Calculated properties

Q: What does r2SCAN give for O solute diffusion along the fcc-Rh Σ7 (321)/[-111] symmetric tilt GB (remark: this method missed its lab check)?
A: The migration barrier of the interstitial O (along [-111]) is 0.53 eV and the migration barrier of the interstitial O (along [1-45]) is 0.89 eV.